CuZrP2 in P4/nmm, 1.5 GPa by mBEEF → density of states within about 0.2 eV of the Fermi level 0.305 states/eV per atom
Y4AlSiNO8 in P2_1/c by LDA (remark: doubtful: it includes the strain energy of another functional's geometry) → energy of formation -3.56 eV per atom